Na₃SmMn₃O₃(AsO₄)₃ (space group P6₃/m) / r²SCAN+U (remark: 4f levels left out) / ΔE_hull: 0.0 meV atom⁻¹ / theoretical density: 4.39 g cm⁻³ / net magnetisation without the 4f contribution: 12.00 μB per formula unit
La2Pd6Si (space group Immm) / r2SCAN / shortest Pd–Si bond length: 2.39 angstrom / shortest La–Pd bond length: 2.98 angstrom